Nb2PtSi2 [No. 127], Au incorporated on the Pt sublattice, site fraction 1/6
functional: DFT-HSE06
average DOS within approximately ±0.4 eV of the Fermi level: 0.440 states/eV per atom

SrIrZn2 [No. 194], (10-10) slab, film thickness 3.7 Å
functional: DFT-PBEsol
vacuum work function: 3.92 eV

Ta5NbAs3P3 [P3m1], S substituting for P (site 1 of 3), 1 in 9
functional: TM
average DOS within approximately ±0.4 eV of the Fermi level: 0.192 states/eV per atom

PbTe2 [No. 205], (001) slab, film thickness 7.6 Å
functional: r2SCAN+rVV10
VBM depth below vacuum: 4.55 eV

IrCo2Ni [No. 187], (11-20) slab, film thickness 3.9 Å
functional: DFT-PBEsol
average DOS within approximately ±0.2 eV of the Fermi level: 1.504 states/eV per atom
spin polarisation of the electronic states near the Fermi level: -42.48 %
maximum local spin moment: 1.965 μ_B

L12 TaRh3 [Pm-3m], V substituting for Ta, 1 in 8
functional: BLYP
average DOS within approximately ±0.4 eV of the Fermi level: 0.656 states/eV per atom

RbBi2Br7 [No. 2], (100) slab, film thickness 14.7 Å
functional: DFT-r2SCAN
remark: doubtful: it includes the strain energy of another functional's geometry
surface energy σ: 0.18 J m-2

In4GaBAs6 [No. 1], Si incorporated on the B sublattice, site fraction 1/4
functional: r2SCAN+D3(BJ)-ATM
remark: doubtful: it includes the strain energy of another functional's geometry
substitutional energy: -1.38 eV

ordered Cd0.5Zn0.5S [No. 26]
functional: DFT (LDA)
computed lowest direct bandgap: 1.443 eV

InPS2Se2 [No. 1], Si incorporated on the In sublattice, site fraction 1/6
functional: PET-OMAD-S (machine-learned potential)
substitutional energy: 0.39 eV

BiTeO4 [No. 5], Se incorporated on the Bi sublattice (site 3 of 3), site fraction 1/4
functional: DFT-HSE06
computed largest gap near E_F: 1.585 eV
computed energy gap between occupied and unoccupied states: 0.000 eV

SnInSbTe4 [No. 160], isolated sheet, 2-layer-thick film
functional: r2SCAN+rVV10
remark: doubtful
CBM depth below vacuum: 5.23 eV

Au8Cu [No. 139]
functional: EAM (force field)
remark: without LO-TO splitting
highest Γ-point phonon frequency: 147 1/cm

Cs3RbTeSSe4 [No. 8]
functional: DFT-HSE06
excess enthalpy over a mechanical mixture of Cm Rb4TeSSe4 and Cm Cs4TeSSe4: 6.787 meV per atom

blossite (Cu2V2O7), (010) slab, film thickness 15.2 Å
functional: DFT-HSE06
remark: not the ground state
surface energy σ: 0.40 J m-2

Co2HfCSi [Cmcm], neutral C interstitial, 30-atom cell
functional: DFT-HSE06
average DOS within approximately ±0.4 eV of the Fermi level: 0.437 states/eV per atom

ZrSnS2Te2 [No. 8], neutral interstitial Sn, cell size N_atoms = 24
functional: DFT-HSE06
computed energy gap between occupied and unoccupied states: 0.000 eV

RuCu2Al3 [No. 123], neutral Ru vacancy, 24 atoms per supercell, pure elements as reference
functional: optB88-vdW
remark: doubtful: it includes the strain energy of another functional's geometry
ΔE_f: 1.66 eV

CaMg4Pd2 [No. 136], (001) slab, film thickness 11.0 Å
functional: r2SCAN+rVV10
vacuum work function: 3.79 eV

Sc4Ir7Ge6 [Im-3m], W substituting for Sc, 1 in 8
functional: DFT-r2SCAN
average DOS within approximately ±0.4 eV of the Fermi level: 0.415 states/eV per atom

Sr2CdTeO6 [C2/m], (010) surface, 5.7 Å film
functional: DFT-HSE06
VBM depth below vacuum: 6.70 eV

TiCo6Al5 [No. 65], (010) slab, film thickness 18.1 Å
functional: HSE12
computed electronic band gap: 0.00 eV

Sr2CuGaO3S [No. 129]
functional: DFT-r2SCAN
average volume per atom: 14.7 Å³/atom

Gd2NCl3 [No. 60], neutral N vacancy, 24 atoms per supercell, pure elements as reference
functional: DFT-PBEsol
ΔE_f: 4.16 eV